## ReFeCo in P3m1
r2SCAN+SOC results
near-Fermi-level density of states (DOS, window half-width ≈ 0.2 eV): 1.039 states/eV per atom
largest on-site spin moment: 2.699 μ_B
maximum on-site orbital magnetic moment (absolute value): 0.079 μ_B

## Au3NbTe4 in P-43m, -2% biaxial strain in the (110) plane
DFT (PBEsol) results
theoretical E_g (direct): 1.153 eV

## La2RhCuC (lanthanum rhodium copper carbide) in #123
PET-MAD-S 1.6 (machine-learned potential) results
cell volume per atom: 21.7 Å3/atom

## intermetallic Nb3Co2Cu in #164, under uniaxial strain of -2% in the [11-20] direction
r2SCAN meta-GGA results
a: 4.302 Å
lattice constant c: 5.366 Å
crystal density: 9.023 g/cm³
mean NN distance: 2.538 Å
shortest Cu–X distance (X in the first shell): 2.683 Å
d_max from Cu to its first coordination shell: 2.874 Å

## Cs2MoF5 (cesium molybdenum fluoride) in #123, -0.75% isotropic strain within the (001) plane
HLE17 results
remark: not the ground state
theoretical energy gap: 2.01 eV

## intermetallic CuAu3Ag8 in #12
r2SCAN meta-GGA results
mean Au–neighbor distance (12 nearest neighbors): 2.891 Å
mean Cu–neighbor distance (12 nearest neighbors): 2.847 Å

## zinc-blende MgSe in F-43m
PET-OMAD-S (machine-learned potential) results
polycrystalline Poisson's ratio ν (Hill average): 0.383
isotropic aggregate V_P: 4.244 km/s
polycrystalline transverse sound velocity: 1.845 km/s
Debye temperature derived from elastic moduli: 209.1 K

## K2Pd3Te4 in Fmmm
sX-LDA results
theoretical energy gap: 0.48 eV